Within r²SCAN, V_O + N near the interface of a-SiO2 on a-InGaZnO4 (at a depth of 0.8 Å in amorphous InGaZnO4 from interface 1) (remark: one site in one model; the glass itself may hold the carrier; the passivant doesn't stay bonded at the defect; includes a wider rearrangement of the stack; an unsure charge correction; its depth differs with its charge; the same calculation in HSE06 missed its lab check) is found to have a transition level above valence band of amorphous InGaZnO4 (+4/+3) of 0.94 eV. B-doped wurtzite GaN with B on 4.17% of cation sites ((0001)-oriented film at 0% biaxial strain, single Ga46B2N48 special quasirandom structure) was studied in r2SCAN+rVV10, where its effective coordination number of Ga equals 4.0, its mean bond length of Ga equals 1.941 Å, its effective coordination number of B equals 4.0, its mean bond length of B equals 1.656 Å, its effective coordination number of N equals 3.8 and its mean bond length of N equals 1.916 Å. neutral loss of CF3 on electron ionization of gaseous BH2(CF3) (products: BH2⁺ + CF3 + 2 e⁻) was studied in ωB97M-V//ωB97X-D3(BJ) (remark: not checked against measurements), where its thermochemical threshold energy at 0 K equals 12.66 eV. the reaction Cu(dmap)2(g) + 4 AlH3(N(CH3)3)(g) → CuAl2(s) + 2 AlH2(dmap)(g) + 4 N(CH3)3(g) + 4 H2(g) (dmap: 1-dimethylamino-2-propoxide) was studied in RPBE//rev-vdW-DF2 (remark: this method missed its lab check, putting depositions too far uphill), where its electronic reaction energy equals -4.20 eV, its reaction free energy with each gas at 1 bar (200 °C) equals -7.46 eV, its reaction free energy with each gas at 1 bar (300 °C) equals -8.08 eV and its reaction free energy with each gas at 1 bar (400 °C) equals -8.71 eV. Within LAK on r2SCAN geometries, an O atom (bonded to 2 In, 1 Ga and 1 Zn; 2.90 Å from the defect) at an O vacancy (charge 0; the missing O was bonded to 2 In and 1 Ga; nearest metals Ga at 1.7 Å, In at 1.9 Å, In at 2.7 Å, In at 3.5 Å and In at 3.6 Å) in InGaZnO4 (amorphous) (remark: such values missed their lab check; a learned potential made the glass) is found to have a quadrupole coupling C_Q of ¹⁷O of 2.78 MHz. adsorbed CH3C(CH2)CH2 on Ru(10-15) was studied in optB88-vdW//rev-vdW-DF2 (remark: the same calculation in rev-vdW-DF2 missed its lab check), where its formation energy (against CH4(g) and H2(g)) equals 1.57 eV. Ruddlesden-Popper Sr3Hf2O7 (stress-free) was studied in LDA (remark: not checked against measurements), where its energy relative to 2 perovskite SrHfO3 + 1 rock-salt SrO equals 110.0 meV per formula unit. β-Ga2O3 (C2/m) with Ti on 2.5% of the Ga sites (9.5×10²⁰ cm⁻³) (periodic array of neutral dopants, site beside 6 O, at the undoped r2SCAN lattice, no spin-orbit coupling) was studied in r²SCAN (remark: not checked against measurements; dopant states pin the Fermi level, so the carrier count is an estimate), where its mean energy of the lowest majority-spin Ti d level in the conduction band (above the valence band edge) equals 3.37 eV, its bottom of the lowest majority-spin Ti d level in the conduction band (above the valence band edge) equals 3.36 eV, its top of the lowest majority-spin Ti d level in the conduction band (above the valence band edge) equals 3.37 eV, its filling of the lowest majority-spin Ti d level in the conduction band equals 93 % and its share on Ti of the lowest majority-spin Ti d level in the conduction band equals 88 %. Nb(cyclo[CCHCHCHCH])(CO)4 adsorbed on Si-terminated NbSi2(10-12) was studied in optB88-vdW//rev-vdW-DF2 (remark: the same calculation in rev-vdW-DF2 missed its lab check; the surface itself rearranges; some starts fell apart, so it may be short-lived), where its formation energy (against Nb(s), CH4(g), H2O(g) and H2(g)) equals 11.07 eV. the reaction 13/3 TiSi2(s) + Ti(CH3CH(CH3)O)4(g) → 2 SiO2(s) + 20/3 SiC(s) + 16/3 TiC(s) + 14 H2(g) was studied in r2SCAN+rVV10//rev-vdW-DF2 (remark: this method missed its lab check, putting depositions too far uphill), where its electronic reaction energy equals -7.43 eV, its reaction free energy with each gas at 1 bar (200 °C) equals -16.75 eV, its reaction free energy with each gas at 1 bar (300 °C) equals -18.05 eV and its reaction free energy with each gas at 1 bar (400 °C) equals -19.36 eV. The reaction O-H* + InEt3 → O-InEt2* + C2H6 (first ligand exchange) on hydroxylated β-Ga2O3 substrate, (010) face, OH site density 5.8 nm^-2 (terminal) and 5.8 nm^-2 (bridging) (in-plane supercell area 1.37 nm²) was studied in transition-state theory on r2SCAN+rVV10 (remark: this method missed its lab check on barriers), where its log10 of the rate constant of crossing the barrier in s⁻¹ (from the adsorbed state, 100 °C) equals 6.6, its log10 of the rate constant of crossing the barrier in s⁻¹ (from the adsorbed state, 200 °C) equals 7.8, its log10 of the rate constant of crossing the barrier in s⁻¹ (from the adsorbed state, 300 °C) equals 8.5 and its log10 of the rate constant of crossing the barrier in s⁻¹ (from the adsorbed state, 400 °C) equals 9.1. A surface Cu atom (bonded to H and 9 Cu; level with the adsorbate-free surface's top heavy atom; one of 2 alike) beside reacted AlH3(NMe3) (split into C3H11AlN (on Cu) and H (on Cu)) on uncovered (111) face of copper (θ = 1.14 nm⁻²) was studied in RPBE ΔSCF on r2SCAN+rVV10 geometries (remark: its lab check passed, but had no case like this; other products may be lower), where its core-level Cu 2p3/2 binding energy (from the Fermi level, calibrated to one measured line) equals 932.73 eV and its core-level Cu 2p3/2 binding-energy shift (relative to the substrate's own line) equals -0.08 eV. gaseous WBr5 (at 10 Pa with 100 Pa N2 as the bath gas) was studied in PBE0-D3(BJ) (remark: not checked against measurements; spin-orbit coupling is treated only roughly; a ground state's spin is unsure), where its log10 of the equilibrium fraction of formula units that are monomers (100 °C) equals 0.0, its log10 of the equilibrium fraction of formula units that are monomers (200 °C) equals 0.0, its log10 of the equilibrium fraction of formula units that are monomers (300 °C) equals 0.0 and its log10 of the equilibrium fraction of formula units that are monomers (400 °C) equals 0.0. Within r2SCAN+rVV10//rev-vdW-DF2, the surface dissociation step CH2CHCCH* + * → CHCHCCH* + H* on Co/Si-terminated CoSi2(110) (remark: the same calculation in rev-vdW-DF2 missed its lab check) is found to have an activation barrier from the adsorbed reactant of 0.63 eV and an energy of the transition state relative to the gas-phase reactant of -2.46 eV. Within HSE06, europium-doped Hf0.5Zr0.5O2, monoclinic P21/c polymorph, 18.8% cation-site substitution, 4.69% of O sites vacant as compensation (fully relaxed, single Hf13Zr13Eu6O61 SQS) is found to have a mean static permittivity (at fixed strain) of 18.0, a lowest principal static permittivity (at fixed strain) of 16.0, a middle principal static permittivity (at fixed strain) of 18.5 and a highest principal static permittivity (at fixed strain) of 19.4. Within r2SCAN + T-matrix and Boltzmann transport, C on B's site in zinc-blende BP (space group F-43m) (neutral, 1 unpaired electron, 1e20 defects/cm³, 300 K, relaxation-time approximation) (remark: this method missed its lab check; leaves out scattering by the defect's spin or reorientation; sensitive to a small gap between the defect's levels) is found to have a phonon frequency (below which 50% of the heat is carried) of 5.1 THz and a phonon mean free path (below which 50% of the heat is carried) of 650 nm. Within r2SCAN+rVV10, the reaction RuCp2 → Ru(C5H5)* + C5H5* (RuCp2 = bis(cyclopentadienyl)ruthenium) on amorphous Ta2O5 surface with an OH density of 4.7 nm⁻² (in-plane cell area 1.27 nm²) (remark: this method missed its lab check on barriers; one patch of a glass that a learned potential made; the saddle may be that of another motion; the slab has a lower form) is found to have an activation barrier (from the adsorbed state) of 2.51 eV and a transition-state energy (relative to the separated reactants) of 1.35 eV. A surface O atom (bonded to 3 Y, and to Hf of the adsorbate; 0.5 Å below the adsorbate-free surface's top heavy atom) beside the adsorbed product of the step O-H* + HfCl4 → O-HfCl3* + HCl on Y2O3(111) (bixbyite, hydroxylated, bridging OH: 3.1 nm⁻²) (θ = 0.52 nm⁻²) was studied in r2SCAN on r2SCAN+rVV10 geometries (remark: the product may have lower forms), where its Bader charge of O (ground state) equals -1.34 e and its Bader charge of O (with the core hole, counting its charge) equals -0.81 e. A surface O atom (bonded to 3 Hf, and to Hf of the adsorbate; 1.0 Å below the adsorbate-free surface's top heavy atom) beside the adsorbed product of the step (O)2Hf(NEtMe)2* + H2O → (O)2Hf(NEtMe)(OH)* + HNEtMe (earlier: Hf(NEtMe)4 binds at O-H and loses NEtMe as HNEtMe, then the grafted group loses NEtMe as HNEtMe to another O-H) on hydroxylated m-HfO2(-111) slab with 2.3 singly coordinated and 2.3 bridge-bonded OH groups per nm² of surface (θ = 0.76 nm⁻²) was studied in PBEsol ΔSCF on r2SCAN+rVV10 geometries (remark: its lab check passed, but had no case like this; the product may have lower forms), where its core-level O 1s binding energy (from the vacuum level of the adsorbate-free surface, calibrated to one measured line) equals 535.48 eV and its core-level O 1s binding-energy shift (relative to the substrate's own line) equals 0.14 eV. the transition state of the gas-phase protolysis Pt(MeCp)(CH3)3 + CH3CH(CH3)OH → Pt(CH3CH(CH3)O)(MeCp)(CH3)2 + CH4 (singlet-state reaction) was studied in ωB97X-D3(BJ), where its magnitude of the imaginary frequency equals 1367 cm-1 and its total Hirshfeld charge on the first reactant's atoms equals 0.16 e. Within B3LYP-D4/C-PCM with no outer waters, aqueous [Cu(C3H10N2)(H2O)]⁺ (distorted trigonal planar, singlet, ligand bound by 2 amine N; ligand, in any protonation state: 1,3-diaminopropane) is found to have a highest harmonic wavenumber of 3829 cm-1. the ZrN/Al0.75Sc0.25N/ZrN stack in short circuit ((0001)-oriented wurtzite film, Zr-terminated (111) electrodes) (8 cation layers thick, ordered alloy with minority cations in zigzag chains, rock-salt ZrN strained to match the film, abrupt interfaces, single domain) was studied in r2SCAN+rVV10 (remark: not checked against measurements; a band edge is near the Fermi level in r2SCAN+rVV10, so carriers may spill into the film), where its out-of-plane polarization in the film's middle as a share of the bulk's equals 104 %. acac* → CH3C(O)CHC(CH2)O* + H* on the Mo(321) surface (acac: acetylacetonate) was studied in r2SCAN+rVV10//rev-vdW-DF2 (remark: not checked against measurements), where its reaction energy (each species adsorbed separately) equals -0.77 eV. The reaction C5H13O2Si* + H* → C3H8 + C2H6O2Si* at a full inhibitor layer of trimethoxy(propyl)silane (bound by Si(nPr)(OMe)3 + H* → SiC5H13O2* + CH4O; 2.8 per nm²) on amorphous SiO2 surface with an OH density of 4.1 nm⁻² (in-plane cell area 1.45 nm²) was studied in transition-state theory on optB88-vdW//r2SCAN+rVV10 (remark: r2SCAN+rVV10 missed its lab check on layers' densities and losses; a higher saddle may lie on the way; one patch of a glass that a learned potential made; the slab has a lower form), where its Arrhenius activation energy of the forward reaction (250 °C) equals 2.54 eV, its log10 of the rate constant of the forward reaction in s⁻¹ (250 °C) equals -11.9 and its log10 of the reverse rate constant in s⁻¹ (250 °C) equals -20.4. Within r2SCAN on r2SCAN+rVV10 geometries, Y in place of Al at the 180° domain wall on (10-10) in wurtzite AlN (the zigzag inversion boundary IDB*, at +4% biaxial strain across the polar axis, charge 0, one defect per 94 Å² of wall) (remark: not checked against measurements) is found to have a binding energy to the wall (positive if they attract) of 0.189 eV and a size of its energy difference between the two domains of 0.000 eV. the aqueous cleavage of the Ge-O bond of Ge(OH)F2-OGe(OH)3 (a cluster model of GeO2) by water (3 further explicit waters, in pure water, associative path) was studied in ωB97M-V/SMD//B3LYP-D4 (remark: this method missed its lab check), where its Gibbs energy barrier at 25 °C (largest rise from the reactants or any minimum reached first, even off the path) equals 22.1 kJ/mol and its log10 of the Eyring rate per bond in s⁻¹ (25 °C, in pure water) equals 8.9. Sn_W with an adjacent S vacancy in freestanding single-layer 2H-WS2 was studied in r2SCAN+rVV10 (remark: such values missed their lab check), where its transition level above valence band (+1/0) equals 0.07 eV, its transition level below conduction band (+1/0) equals 1.90 eV, its transition level relative to the vacuum level (+1/0) equals -5.88 eV, its transition level above valence band (0/-1) equals 0.99 eV, its transition level below conduction band (0/-1) equals 0.98 eV and its transition level relative to the vacuum level (0/-1) equals -4.96 eV. gaseous SiHBr (name: bromosilylene) was studied in ωB97X-D3(BJ), where its Hirshfeld charge on the Si atom equals 0.23 e, its Hirshfeld charge on the H atom equals -0.10 e and its Hirshfeld charge on the Br atom equals -0.13 e. An O atom (bonded to 4 Zn; 3.20 Å from the defect) at an O vacancy (charge +2; the missing O was bonded to 4 Zn; nearest metals Zn at 1.9 Å, Zn at 2.3 Å, Zn at 2.3 Å, Zn at 2.6 Å and Zn at 3.1 Å) in amorphous ternary oxide containing indium and zinc in a mole ratio of 1 to 5 was studied in HSE06 on r2SCAN geometries (remark: such values missed their lab check; a learned potential made the glass), where its quadrupole coupling C_Q of ¹⁷O equals 3.14 MHz. [Al(C6H4O2)(H2O)4]⁺ in aqueous solution (octahedral, singlet, ligand bound by 2 phenolic O; ligand, in any protonation state: catecholate) was studied in ωB97M-V/SMD//B3LYP-D4 with no outer waters, where its HOMO energy equals -7.624 eV, its LUMO energy (may be a diffuse state) equals 0.406 eV, its continuum solvation energy equals -430.2 kJ/mol and its dipole moment (about the center of mass) equals 20.86 D. An Al substitutional (Al_Ir) in face-centered cubic iridium was studied in PBEsol (remark: this method missed its lab check), where its relaxation volume equals -0.5 Å³, its slope of the formation energy with tensile biaxial strain in the (111) plane equals 19 meV/% and its slope of the formation energy with tensile strain under uniaxial stress along [100] equals 6 meV/%. Within HSE06 (partly with r2SCAN force constants) + T-matrix and Boltzmann transport, a vacancy on N's site in wurtzite AlN (space group P63mc) (charge +3, no free-carrier scattering, 1e20 defects/cm³) (remark: the same calculation in r2SCAN missed its lab check on dopants that give free carriers; the defect's scattering is probably a little low; a lower structure may have been missed; this charge state may not be the stable one) is found to have a mean phonon-defect scattering rate (2 THz) of 1.2 ns⁻¹, a mean phonon-defect scattering rate (3 THz) of 6.7 ns⁻¹, a mean phonon-defect scattering rate (4 THz) of 25 ns⁻¹, a mean phonon-defect scattering rate (6 THz) of 220 ns⁻¹, a mean phonon-defect scattering rate (8 THz) of 190 ns⁻¹ and a mean phonon-defect scattering rate (12 THz) of 150 ns⁻¹.